Computed values

According to rev-vdW-DF2, SiHI2 adsorbed on Si-terminated PtSi(011) (axes b < a < c) precovered with 4.4 PF3 per nm² (lateral cell area: 1.58 nm²) (remark: this method missed its lab check on clean surfaces; the layer rearranges into a lower form than its reference; an adsorbed state may be short-lived; the search may have missed a lower arrangement of the layer) has an energy of formation from HI(g), SiH4(g) and H2(g) of -1.99 eV and a coverage-induced change in adsorption energy from the clean surface (positive if weaker) of 0.65 eV.